Simulation summary

RhBi2 (P-1), (110) surface, 9.7 Å film; r2SCAN+SOC (remark: doubtful: it includes the strain energy of another functional's geometry); surface energy γ: 0.45 J m⁻²
VMnAl2 (F-43m), (110) surface, 4.1 Å film; DFT (r2SCAN) (remark: doubtful); surface energy γ: 1.53 J m⁻²
SmRh2Ge2 (I4/mmm), (1 0 0) surface, 4.1 Å film; hybrid DFT (HSE06) (remark: doubtful: it includes the strain energy of another functional's geometry); surface energy γ: 1.46 J m⁻²
TaW2Mo2 (R-3m), (0001) surface, 9.1 Å film; r2SCAN+SOC; surface energy γ: 3.25 J m⁻²
PtTe5 (Cmmm), (1 0 0) surface, 6.2 Å film; DFT (r2SCAN); surface energy γ: 0.56 J m⁻²
RbSrCl2Br (P4/mbm), (1 0 0) surface, 11.4 Å film; SCAN (remark: doubtful: it includes the strain energy of another functional's geometry); surface energy γ: 0.27 J m⁻²
In4AlP4Sb (I-4m2), (1 0 0) surface, 4.2 Å film; MS0 (remark: doubtful: it includes the strain energy of another functional's geometry); surface energy γ: 0.53 J m⁻²
KBaBi (P63/mmc), (11-20) surface, 12.1 Å film; DFT (PBEsol); surface energy γ: 0.42 J m⁻²
La2Rh2Ga (Cmce), (110) surface, 7.6 Å film; DFT (PBEsol); surface energy γ: 1.24 J m⁻²
Rh3Ga2Al2 (R-3m), (0001) surface, 13.5 Å film; PET-OMat-S (machine-learned potential); surface energy γ: 1.01 J m⁻²
Ca5Pd4Ag (P4/mmm), (110) surface, 5.0 Å film; DFT (PBEsol); surface energy γ: 0.71 J m⁻²
Hg2Zn3Se2Te3 (R3m), (11-20) surface, 4.3 Å film; PET-OMAD-S (machine-learned potential); surface energy γ: 0.22 J m⁻²
SrAuAg2 (R3m), (11-20) surface, 9.3 Å film; DFT (r2SCAN); surface energy γ: 0.78 J m⁻²
SnO2 (Fd-3m), (001) surface, 4.5 Å film; DFT (LDA); surface energy γ: 1.06 J m⁻²
ilmenite-type ZnTiO3 (R-3), (10-11) surface, 16.7 Å film; SevenNet-l3i5 (machine-learned potential); surface energy γ: 0.91 J m⁻²
TiMnPtAl (F-43m), (1 1 0) surface, 8.5 Å film; r2SCAN+rVV10; surface energy γ: 1.95 J m⁻²
RuCu2Al6 (P-3m1), (11-20) surface, 8.1 Å film; hybrid DFT (HSE06) (remark: doubtful: it includes the strain energy of another functional's geometry); surface energy γ: 1.41 J m⁻²
PdAu3Sn6 (P21/c), (0 0 1) surface, 4.8 Å film; hybrid DFT (HSE06) (remark: doubtful: it includes the strain energy of another functional's geometry); surface energy γ: 0.49 J m⁻²
D022 NbAl3, (1 0 0) surface, 7.6 Å film; DFT (r2SCAN); surface energy γ: 2.20 J m⁻²
BaMg2O3 (Immm), (100) surface, 3.5 Å film; HISS (remark: doubtful: it includes the strain energy of another functional's geometry); surface energy γ: 1.19 J m⁻²
SrCuMnGe2 (I-4m2), (1 0 0) surface, 6.3 Å film; DFT (PBEsol); surface energy γ: 1.25 J m⁻²
IrPt2 (P-3m1), (10-10) surface, 12.0 Å film; DFT (PBEsol); surface energy γ: 2.31 J m⁻²
MnPd4Al5 (P4/mmm), (101) surface, 11.8 Å film; PET-OMat-S (machine-learned potential); surface energy γ: 1.61 J m⁻²
Bi2SO6 (C2/c), (0 0 1) surface, 11.7 Å film; hybrid DFT (HSE06); surface energy γ: 0.31 J m⁻²